Computed values

| compound | symmetry | system | theory | remark | result |
|---|---|---|---|---|---|
| Mg₄MnPd₅ | P4/mmm | - | r2SCAN meta-GGA | not the ground state | incompressibility 109 GPa |
| C₆H₇N₃OS | P2₁/c | at 4 GPa | HSE06+D3 | - | cell length a 10.40 Å; b-axis lattice constant 5.256 Å; c lattice constant 11.54 Å; D_calc 1.789 g/cm3; mean nearest-neighbour (NN) spacing 1.143 Å; shortest O nearest-neighbour distance 1.253 Å |